Cs2OsCl6 [Fm-3m] was studied in MACE-MPA-0 (machine-learned potential) (remark: without LO-TO splitting), where its top optical phonon equals 313 cm⁻¹.
ZrNi₃Zn₂ [P3̄m1, trigonal] was studied in GGA-PBEsol (remark: without LO-TO splitting), where its top optical phonon equals 259 cm⁻¹.
Within Stillinger-Weber (force field), Cd₄HgS₄Se [R3m, rhombohedral] (remark: without LO-TO splitting) is found to have a top optical phonon of 374 cm⁻¹.
Mn₃Co [Fm3̄m, cubic] was studied in GGA-PBEsol (remark: doubtful; without LO-TO splitting), where its top optical phonon equals 279 cm⁻¹.
Within GGA-PBEsol, Zr3NbC2N2 [P-6m2] (remark: without LO-TO splitting) is found to have a top optical phonon of 686 cm⁻¹.
PtAu8 [I4/mmm] was studied in GGA-PBEsol (remark: without LO-TO splitting), where its top optical phonon equals 140 cm⁻¹.
Within GGA-PBEsol, MgNb2Ir2 [P4/mbm] (remark: without LO-TO splitting) is found to have a top optical phonon of 267 cm⁻¹.
Within PET-OMAD-S (machine-learned potential), Sc₆Ir₅Pt [Cmmm, orthorhombic] (remark: without LO-TO splitting) is found to have a top optical phonon of 330 cm⁻¹.